DFT results

compound & symmetry & system & method & remark & magnetization M [μB/atom] \\
\hline
Rh2CoBi & I4/mmm & spins 120° spiral & DFT-PBEsol & - & 0.00 \\
Co2Mg3 & P-3m1 & on the lattice of Co2In3 & WC & - & 0.40 \\
MnB4 & Immm & - & DFT-r2SCAN & - & 0.14 \\
Ru2Ag2Co & R3m & spins up-up-down & DFT-r2SCAN & - & 0.12 \\
HfTaV2O6 & R3 & at 20 GPa & DFT-PBEsol & - & 0.10 \\
Hf2TiIrO8 & C2/m & -4.5% biaxial strain in the (001) plane, other dimensions held & vdW-DF2 & - & 0.08 \\
Cu2NiMoO6 & R3 & on the lattice of Mn2NiMoO6 & DFT-r2SCAN & - & 0.25 \\
MgFe3O4 & Pm-3m & spins 120° order & WC & - & 0.00 \\
Ti4RhCo3 & P4/mmm & - & DFT-r2SCAN & - & 0.43 \\
CaReF6 & R-3 & -2.4% uniaxial strain along [0001] & B1WC & - & 0.38 \\
Mn4CoAl5 & P4/mmm & +1% biaxial strain in the (001) plane, other dimensions held & DFT-r2SCAN & - & 1.07 \\
Ta2WFe & P4/mmm & spins alternating (001) planes & r2SCAN-L & - & 0.00 \\
TaAlCo3Cu & R3m & - & DFT-r2SCAN & - & 0.67 \\
Ba2FePbN6 & P4/mmm & - & DFT-PBEsol & - & 0.34 \\
EuPd2Si2 & P4/nmm & - & DFT-r2SCAN & - & 1.38 \\
MnRuP & P-62m & - & DFT-r2SCAN & not the ground state & 1.35 \\